{"formula": "SiI3* → SiI2* + I* on Si/Ti-terminated Ti5Si3(0001)", "xc": "RPBE//rev-vdW-DF2", "remark": "the program warned about an electronic state; the barrier may be far too high, as the path may not begin at the reactant's lowest pose; no saddle, as the path falls straight to the products; further bonds break past the saddle", "ΔE_max of the proposed path vs. adsorbed reactant [eV]": 0.36}
{"formula": "indium gallium zinc oxide", "sg": "R3m, No. 160", "case": "substitutional Co impurity at the In site, ordered cell, defect charge +1, 1 unpaired e⁻, free-carrier scattering omitted, isotropic average", "xc": "PBEsol (partly with r²SCAN force constants) + T-matrix and Boltzmann transport", "remark": "the same calculation in r2SCAN missed its lab check on dopants that give free carriers; the defect's scattering is probably a little low; leaves out scattering by the defect's spin or reorientation; the change in the bonds probably reaches beyond the atoms calculated; the real, disordered material conducts heat much less well; sensitive to a small gap between the defect's levels", "lattice thermal conductivity at room temperature for a defect concentration of 1 × 10¹⁷ cm⁻³ [W/mK]": 22.7, "κL at room temperature with 1 × 10¹⁸ defects/cm³ [W/mK]": 22.7, "lattice thermal conductivity κl (300 K, 1e19 defects/cm³) [W/mK]": 22.4, "lattice contribution to the thermal conductivity at room temperature with 1 × 10²⁰ defects per cm³ [W/mK]": 19.9, "phonon heat conductivity for 1 × 10²¹ defects per cubic centimeter at room temperature [W/mK]": 12.5}
{"formula": "bixbyite indium oxide", "case": "substitutional Os impurity at the In site, In site surrounded by 6 O atoms averaging 2.18 Å away, m_tot(q = +3) = 2 μB, m_tot(q = +2) = 3 μB, q = +3 not in its ground-state configuration", "xc": "DFT (r2SCAN)", "remark": "one charge would lose its carrier to a band; the host also self-traps holes; from an extrapolated curve; such barriers missed their lab check, and real ones can be far lower", "Marcus barrier height for hole trapping at the defect with charge +2 [eV]": 0.21}
{"formula": "amorphous In-Ga-Zn oxide (In:Ga:Zn = 5:1:3)", "case": "O atom (bonded to 1 In, 1 Ga and 2 Zn; 3.21 Å from the defect) at an O vacancy (charge 0; the missing O was bonded to 2 In and 2 Zn; nearest metals Zn at 1.6 Å, Zn at 1.7 Å, In at 2.0 Å, In at 2.3 Å and Ga at 3.3 Å)", "xc": "HSE06 on r²SCAN geometries", "remark": "such values missed their lab check; a learned potential made the glass; the structure isn't a minimum in HSE06", "¹⁷O quadrupolar coupling constant C_Q [MHz]": -2.99}
{"formula": "wurtzite AlN with O on 6.25% of the anion sites and compensating vacancies on 2.08% of the cation sites", "case": "(0001) film at 0% biaxial strain, Al47N45O3 cell, uniform polarization reversal through the layered hexagonal structure", "xc": "HSE06 on r²SCAN+rVV10 geometries", "remark": "not checked against measurements", "ferroelectric switching barrier [meV per formula unit]": 402.0}
{"formula": "a-HfO2/1L-WS2 heterostructure", "case": "Hf atom (bonded to 5 O at 2.00 to 2.29 Å and 1 Hf at 3.79 Å; 2.0 Å from the defect's centre; 5.5 Å into the amorphous HfO2 from the interface) at an O vacancy (charge 0; 4.2 Å into the amorphous HfO2 from the interface) in a stack", "xc": "PBEsol ΔSCF on HSE06+D3(BJ) geometries", "remark": "atoms' shifts narrowly missed their lab check; one small model of the interface; the frozen core made Hf's shifts 21% too large in test molecules", "Hf 4f binding energy shift with respect to the same atom without the defect [eV]": -0.33, "initial-state part of the defect-induced Hf 4f BE shift (same atom, with vs. without the defect) [eV]": 0.15, "Hf 4f chemical shift due to final-state effects, relative to the same atom in the defect-free system [eV]": -0.48}
{"formula": "amorphous gallium zinc oxide with an atomic Ga:Zn ratio of 1:1", "case": "Zn atom (bonded to 4 O; 3.73 Å from the defect) at an O vacancy holding one H (charge -1; as H on metal; the missing O was bonded to 2 Ga and 2 Zn; nearest metals Ga at 1.1 Å, Ga at 1.7 Å, Zn at 2.3 Å, Zn at 2.4 Å and Zn at 3.5 Å)", "xc": "DFT (r2SCAN)", "remark": "not checked against measurements; a learned potential made the glass; metals trap two of the electrons; without the cell's charged background, about 0.2 eV higher per unit of positive charge; with the core hole its sign may differ", "initial-state Zn 1s core-level binding energy shift relative to the Zn average in the defect-free film [eV]": 0.03, "initial-state Zn 1s core-level binding energy shift relative to the same atom in the defect-free structure [eV]": 0.13}
{"formula": "the reaction Rh(CH2CHCHCH2)(Cp)* → Rh(CH2CHCHCH2)* + (Cp)* on Rh(100)", "xc": "harmonic transition-state theory on RPBE//rev-vdW-DF2", "remark": "it probably has a faster way to split", "log₁₀(k_−1/s⁻¹), reverse step, per site with θ = 1 for each reacting adsorbate, T = 300 °C": -0.7, "log10 of the reactive uptake coefficient per gas-surface collision at T = 300 °C": 0.0}
{"formula": "β-silicon nitride", "case": "complex of a substitutional C impurity at the Si site and a substitutional Hf impurity at the Si site, M_tot = 1 μ_B at q = +1, M_tot = 0 μ_B at q = 0, metastable state at q = +1", "xc": "DD-r²SCAN", "offset ΔQ of the potential energy curve minima for charge states +1 and 0 [amu^½ Å]": 2.43, "largest atom displacement on changing charge state, +1/0 [Å]": 0.16}
{"formula": "gaseous Cr(CO)5(NCMe)", "case": "name: (acetonitrile)pentacarbonylchromium", "xc": "ωB97M-V//ωB97X-D3(BJ)", "remark": "not checked against measurements; far from the other functionals; the double hybrid and the other functionals disagree", "ionisation energy (vertical) [eV]": 7.04, "adiabatic ionization energy [eV]": 6.60}
{"formula": "reactant-side complex (gas-phase protolysis, Pt(CH3O)(CH3)(CO)2 + CH3OH → Pt(CH3O)2(CO)2 + CH4)", "case": "in the singlet electronic state", "xc": "PW6B95-D3(BJ)//ωB97X-D3(BJ)", "remark": "not checked against measurements", "enthalpy relative to the separated reactants at 298 K [kJ/mol]": -31.5}
{"formula": "hydroxylated α-Al2O3(0001) (15.3 bridging OH/nm²)", "case": "band of the antisymmetric deformation of CH3 bonded to Si (6 modes per cell) at the reacting site before the step O-SiMe3* + ZnEt2 → O-ZnEt* + SiMe3Et (earlier: SiMe3(NMe2) binds at O-H and loses NMe2 as HNMe2), A_cell = 1.4 nm²", "xc": "rev-vdW-DF2", "remark": "not checked against measurements", "IR intensity per cell with the field normal to the surface [km/mol]": 9.1}
{"formula": "hydroxylated α-quartz SiO2(10-10) with 7.6 vicinal silanol groups per nm²", "case": "surface O atom (bonded to Si, and to Si of the adsorbate; accepting an H bond from O; 0.2 Å below the adsorbate-free surface's top heavy atom) beside the adsorbed product of the step O-H* + SiH3(NiPr2) → O-SiH3* + HNiPr2, areal coverage of 0.76 per square nanometer", "xc": "PBEsol ΔSCF on r²SCAN+rVV10 geometries", "remark": "its lab check passed, but had no case like this; the product may have lower forms", "binding energy Eb of the oxygen 1s level with respect to the vacuum level of the surface without adsorbates (calibrated to one measured line) [eV]": 538.29, "oxygen 1s core-electron binding energy shift (ΔCEBE) from the same level in the substrate [eV]": 0.21}
{"formula": "amorphous indium zinc oxide with an atomic In:Zn ratio of 1:2", "case": "Zn atom (neighbours O at 1.93, 1.96, 1.97 and 2.05 Å; nearest metal Zn at 3.08 Å; 2.43 Å from the defect) at interstitial H (charge +1; as a hydroxyl; nearest metals Zn at 2.4 Å, Zn at 2.5 Å, Zn at 2.6 Å, Zn at 2.7 Å and In at 2.7 Å)", "xc": "HSE06 ΔSCF on r²SCAN geometries", "remark": "not checked against measurements; a learned potential made the glass; without the cell's charged background, about 0.2 eV higher per unit of positive charge", "Zn 2p XPS binding energy shift vs. the mean over Zn atoms in the defect-free film [eV]": 0.15}
{"formula": "IrAl", "sg": "Pm-3m, No. 221", "case": "substitutional Pt impurity at the Ir site", "xc": "DFT (r2SCAN)", "remark": "not checked against measurements; the ideal crystal is unstable in this method", "heat of solution of platinum (references: bulk Pt and bulk Ir) [eV]": 0.57}
{"formula": "clean RuAl(110) surface", "case": "ordered monolayer of the carboxylic acid C12H22O2 (R-COOH → RCOO* + ½ H2, R = undec-10-enyl)", "xc": "BEEF-vdW on rev-vdW-DF2 geometries", "remark": "this kind of calculation missed its lab check; r2SCAN+rVV10's magnetism here may be an artefact", "most stable coverage by energy per molecule (among 3.19, 3.99 and 5.32) [molecules/nm²]": 3.99}
{"formula": "bixbyite yttrium oxide", "case": "complex of a substitutional Ca impurity at the Y site and a substitutional F impurity at the O site, S = 1/2 center of charge +1 and roughly C1 symmetry, on the Y site coordinated by 6 O at 2.28 Å on average", "xc": "DD-PBE0 on HSE06 geometries", "total spin-up minus spin-down population of the Ca atoms [electrons]": 0.00, "total spin-up minus spin-down population of the F atoms [electrons]": 0.00, "total spin-up minus spin-down population of the O atoms [electrons]": 1.02, "total spin-up minus spin-down population of the Y atoms [electrons]": -0.02}
{"formula": "single chromium adatom at the B-type step edge, with its triangular microfacet, on gold (111)", "xc": "RPBE", "energy change for attachment to the step from the lower terrace, relative to the terrace site [eV]": -0.546}
{"formula": "(111) surface of copper, initially bare, with 4.6 nitrogen atoms added per square nanometer", "case": "recoil ejection of CuN from the surface, outward-normal kick to the whole CuN group incl. shared ligands, 8 Cu-Cu, 1 Cu-N and 3 N-Cu bonds to the surface, Cu 0.27 Å below the highest atom, 0.66 nm² cell, 0 K", "xc": "DFT (r2SCAN)", "average QTAIM charge of the Cu atoms directly bonded to it before the impulse [e]": 0.19, "average QTAIM charge of the N atoms directly bonded to it before the impulse [e]": -1.05}
{"formula": "gaseous SrBr", "case": "name: strontium monobromide", "xc": "binary-encounter-Bethe (BEB) theory on Hartree-Fock orbitals with an ωB97M-V threshold", "remark": "this method missed its lab check", "maximum total ionisation cross section by electron impact [Å²]": 10.3}
{"formula": "HfO2", "sg": "P42/nmc", "case": "interstitial Co", "xc": "r²SCAN with HSE06 band edges", "remark": "a lower state may be missing; less sure for a partly filled d or f shell; the host's gap may be too narrow", "ε(6+/5+) − Ev [eV]": 1.39, "Ec − ε(6+/5+) [eV]": 4.98, "ε(5+/3+) − Ev [eV]": 2.07, "Ec − ε(5+/3+) [eV]": 4.29, "ε(3+/2+) − Ev [eV]": 2.57, "Ec − ε(3+/2+) [eV]": 3.80}
{"formula": "one C atom on free-standing graphene with a divacancy whose 4 rim atoms are replaced by N and O in turn", "xc": "rev-vdW-DF2 on r²SCAN+rVV10 geometries", "remark": "r2SCAN+rVV10 missed the one such barrier measured; changing places with one of the sheet's atoms may be far easier; partly strain, at r2SCAN+rVV10's lattice constant", "energy of the penetration transition state with respect to the isolated atom [eV]": -2.27, "energy relative to an adatom on the pristine sheet, at the transition state for passing through [eV]": -0.94}
{"formula": "HfSiO4", "sg": "I41/amd", "case": "F on O's site next to La on Hf's site, charge -1, spin 1/2, about Cs symmetry, nucleus: Si with 4 O at 1.64 to 1.68 Å, 2.87 Å from the atom with the most spin", "xc": "hybrid DFT (HSE06)", "remark": "this charge is never the stable one; the isotropic part lacks core polarization", "A_iso(²⁹Si) [MHz]": -31.9, "silicon-29 dipolar hyperfine coupling constant (A∥ − A_iso)/2 [MHz]": -8.87}
{"formula": "(Mg, Nb)-codoped t-HfO2 (P42/nmc) with dopants on 6.25% and 12.5% of cation sites, respectively", "case": "0 GPa, Hf26Nb4Mg2O64 quasirandom supercell, single configuration", "xc": "DFT (r2SCAN)", "remark": "the same calculation in r2SCAN+rVV10 missed its lab check; the tetragonal cell is distorted, and is tetragonal only on average; the cell is held, and may deform if free", "mean static relative permittivity at constant strain": 44.4, "lowest principal clamped static permittivity ε^S": 18.5, "intermediate principal low-frequency dielectric constant at constant strain, ionic plus electronic": 52.6, "largest principal static dielectric constant at fixed strain": 62.1}
{"formula": "O-doped Σ19 (116)[1-10] symmetric tilt grain boundary in bcc W", "case": "one solute per 0.62 nm² of boundary area", "xc": "DFT (r2SCAN)", "remark": "only its sign was checked against measurements; the host has moments that may be an artifact", "Rice-Wang embrittlement energy per solute atom, signed negative for embrittlers and positive for cohesion enhancers, solute not redistributed after cleavage [eV]": -1.41, "change in ideal work of separation per area, solute remaining where cleavage leaves it [J/m2]": -0.36}
{"formula": "a bilayer of SnSSe (S-Sn-Se from the bottom) on GaSe with its upper layer shifted 1/6 of the cell's long diagonal from AbbA AbC stacking", "case": "sites lettered from the bottom, anions in capitals, strained to a common lattice, AbbA BcA is at 1/3", "xc": "r²SCAN+rVV10", "remark": "not checked against measurements", "E_rel vs. AbbA BcA stacking [meV per unit cell]": 49.03, "spacing of the atomic planes bounding the van der Waals gap [Å]": 3.560, "potential step (top vacuum minus bottom vacuum) [mV]": 256.8}
{"formula": "amorphous gallium zinc oxide with an atomic Ga:Zn ratio of 2:1", "case": "O atom (bonded to 1 Ga and 2 Zn at 1.81 to 1.89 Å), defect-free, melt-quenched sample 6", "xc": "LAK on r²SCAN geometries", "remark": "such values missed their lab check; a learned potential made the glass", "¹⁷O quadrupolar coupling constant C_Q [MHz]": 3.42}
{"formula": "indium phosphide", "case": "vacant In lattice site, charge state -3", "xc": "r²SCAN + T-matrix", "remark": "not checked against measurements; the defect's scattering is probably a little low; a charged defect's resonance can depend on the cell's size; the change in the bonds probably reaches beyond the atoms calculated; a lower structure may have been missed; this charge state may not be the stable one", "lowest resonance frequency of phonon scattering from scattering phase shifts, sharp and broad resonances alike [THz]": 2.9}
{"formula": "Ga2O3 in the amorphous phase", "case": "Ga atom (neighbours O at 1.86, 1.88, 1.88 and 1.90 Å; nearest metal Ga at 2.89 Å; 4.12 Å from the defect) at an O vacancy with one H 2.1 Å away (charge 0; as H on metal; the missing O was bonded to 2 Ga; the metals nearest to the vacant site are Ga at 1.2 Å, Ga at 2.2 Å, Ga at 3.2 Å, Ga at 3.5 Å and Ga at 3.5 Å)", "xc": "LAK on r²SCAN geometries", "remark": "not checked against measurements; a learned potential made the glass; the isotropic part lacks core polarization; this form is never the stable one in HSE06", "⁶⁹Ga Fermi-contact hyperfine constant [MHz]": 89.0, "smallest-magnitude principal value of the ⁶⁹Ga hyperfine tensor [MHz]": 86.0, "⁶⁹Ga hyperfine principal value (intermediate in magnitude) [MHz]": 86.0, "gallium-69 principal hyperfine parameter A of largest magnitude [MHz]": 95.0}
{"formula": "p(2×2)-reconstructed clean Si(100) with buckled dimers", "case": "one impact of a neutral 25 eV Ar atom, incident at 30° from the normal, on a line that passes 0.69 Å from Si at the top and 1.27 Å from Si 1.4 Å below the top, slab at 0 K", "xc": "r²SCAN molecular dynamics", "remark": "not checked against measurements; one trajectory, not a mean", "exit energy of the reflected Ar [eV]": 1.66, "reflected Ar energy as a percentage of its incident energy [%]": 6.6, "angle of emergence of the backscattered Ar from the normal [deg]": 36, "change in flight direction of the Ar projectile on reflection [deg]": 125}
{"formula": "bulk GaAs (F-43m) in which Sn substitutes for 6.25% of the As (N_Sn = 1.4×10²¹ cm⁻³)", "case": "periodic charge-neutral doping, pristine r2SCAN lattice constants, SOC not included", "xc": "LAK on r²SCAN geometries", "remark": "not checked against measurements; the mass is rough, as the band is strongly mixed", "v_doped/v_undoped (band velocity at the Fermi surface, supercell folding corrected)": 1.02}
{"formula": "added boron atom in amorphous WSi2", "case": "averaged over cells", "xc": "DFT (r2SCAN)", "remark": "not checked against measurements; a site's energy may be too low, if the glass itself settled; the glass itself settled at a site, which makes this unsure; a most stable site has a host atom moved to another place, and a lower one may have been missed; a learned potential made the glass", "quantum zero-point correction to the diffusion activation energy [eV]": -0.02}